DFT results

| formula | space group | system | functional | result |
|---|---|---|---|---|
| Co7Pt | #225 | - | r²SCAN | density 10.90 g/cm^3; ΔE vs. competing phases 49 meV/atom; cohesive energy per atom 4.85 eV atom⁻¹; electronic DOS g(E_F) 0.81 per eV per atom |
| Ti4SiC2 | #63 | (023)-oriented surface | r²SCAN | workfunction 3.74 eV |
| reidite (zirconium silicate) | #88 | (105)-oriented surface | r2SCAN+rVV10 | surface energy σ 1.77 J m-2 |
| Rh4ZnSi2 | #139 | - | r²SCAN | formation enthalpy -0.70 eV atom⁻¹ |
| Tb4CS2 | #65 | - | r²SCAN | formation enthalpy -1.53 eV atom⁻¹ |
| Bi2Sn2Te5 | #164 | - | r²SCAN | calculated min. direct gap 0.71 eV |
| K2Hg3Ge2S8 | #5 | - | r2SCAN+rVV10 | indirect-exciton binding energy E_b with phonon screening included 0.0789 eV; lowest exciton binding energy including phonon screening 0.0789 eV; ground-state exciton radius with lattice screening 11.1 Å; energy below which phonons contribute 90% of the ionic screening 52 meV; relative lowering of the binding energy E_b of the lowest-lying exciton, direct or indirect, by lattice polarization 43 % |
| MgBe2Te3 | #9 | - | r2SCAN+rVV10 | maximum directional lattice thermal conductivity at room temperature from the Boltzmann transport equation with r2SCAN 15.99 W m⁻¹ K⁻¹ |
| BiCuTe2 | #156 | temperature: 300 | r²SCAN | maximum directional lattice thermal conductivity at room temperature from the Boltzmann transport equation with r2SCAN 1.30 W m⁻¹ K⁻¹; average LTC at room temperature excluding isotope scattering, from r2SCAN Boltzmann transport calculations 1.19 W m⁻¹ K⁻¹; four-phonon contribution to the total scattering rate of heat-carrying phonons at room temperature (BTE, r2SCAN) 13.7 %; thermal-conductivity-weighted median phonon mean free path at room temperature from r2SCAN BTE calculations 32.2 nm; κ_L along a at room temperature (BTE, r2SCAN) 1.30 W m⁻¹ K⁻¹; component of the lattice thermal conductivity tensor along b at room temperature (DFT-r2SCAN, BTE) 1.30 W m⁻¹ K⁻¹ |
| Sb2TeSe2 | #160 | (01-18)-oriented surface | r2SCAN+rVV10 | surface energy σ 0.33 J m-2 |
| InGaO3 II | - | - | r2SCAN+rVV10 | density 6.76 g/cm^3; ΔE vs. competing phases -6 meV/atom; cohesive energy per atom 4.88 eV atom⁻¹ |
| Ag2MoCl6 | #148 | - | r2SCAN+rVV10 | largest local moment 1.47 Bohr magnetons; magnetization 0.11 T; energy of the lowest non-ferromagnetic order relative to the ferromagnetic state 15 meV per magnetic atom |
| silicon monosulfide (SiS) | #36 | - | r2SCAN+rVV10 | formation enthalpy -0.49 eV atom⁻¹ |
| dicobalt germanide (Co2Ge) | #62 | - | r2SCAN+rVV10 | volume per atom 11.2 Å³/atom |
| Ba3Mo2O7 | #139 | - | r2SCAN0 | magnetization M 0.00 μB/atom |
| AgCuHgSiS4 | #82 | temperature: 300 | Boltzmann equation in the hybrid HSE06 | average lattice thermal conductivity at room temperature from the Boltzmann transport equation (HSE06) 1.12 W m⁻¹ K⁻¹; min. principal κ_L (300 K, BTE, HSE06) 0.81 W m⁻¹ K⁻¹; κ_L anisotropy (max/min) at room temperature from the HSE06 phonon BTE 1.56; average phonon linewidth as a percentage of frequency at room temperature from a BTE calculation at the HSE06 level 5.15 %; relative coherence contribution to the lattice thermal conductivity at room temperature (BTE, HSE06) 11.85 % |